DFT results

* Ag2HgI4 in P-42m, No. 111: PET-OMat-S+D3(BJ) (machine-learned potential) formation energy -0.47 eV/atom